Calculated properties

At the DFT-PBEsol level, a sheet of Ge3H (with Br for the outermost H) shows a mean NN distance of 2.383 Å, a thickness t measured between outermost atomic centres of 11.93 Å and a separation between a replacement atom and the closest atom in the rest of the thin film of 2.313 Å.

According to DFT-PBEsol, Hf2Au (space group I4/mmm) has a heat of formation of -0.46 eV/atom.

At the DFT-PBEsol level, AgPd3 (space group Pm-3m) shows a ρ of 11.83 g/cc, a mean NN distance of 2.768 Å, a lattice parameter along the a axis of 3.914 Å, an average bond length from Ag to its 12 closest atoms of 2.768 Å and an average bond length from Pd to its 12 closest atoms of 2.768 Å.

According to DFT-PBE, a (11-20)-oriented TaWN2 surface (space group #187) (7.3 Å thick film) has a mean NN distance of 2.128 Å, a height difference between the highest and lowest nuclei in the film of 5.716 Å and a closest atom–atom distance of 2.040 Å.